Calculated properties

Formula & Symmetry & System & Method & Remark & ⁶⁹Ga quadrupole coupling constant [MHz] & ∫(ρ↑ − ρ↓) dV over the atom's Voronoi cell [electrons] \\
\hline
IGZO & P2/m & Li replacing Zn (Li_Zn), Ga and Zn ordered in rows, charge 0, spin 1/2, about C1 symmetry, nucleus: Ga with 4 O at 1.84 to 1.87 Å, 2.66 Å from the atom with the most spin & DD-PBE0 on HSE06 geometries & - & 10.9 & -0.004 \\
wurtzite GaN & P63mc & Mn on Ga's site, charge 0, spin 2, about C3v symmetry, nucleus: Ga with 4 N at 1.94 to 1.95 Å, 4.5 Å from the atom with the most spin, mean of 3 alike & r2SCAN on HSE06 geometries & - & 1.74 & 0.000 \\
beta-gallium oxide & C2/m & Ga vacancy (V_Ga), charge 0, spin 1/2, on the Ga site with 4 O at a mean 1.84 Å, about C1 symmetry, nucleus: Ga with 5 O at 1.87 to 2.08 Å, part of the defect, 3.19 Å from the atom with the most spin & r2SCAN on HSE06 geometries & this charge is never the stable one & -26.2 & -0.001 \\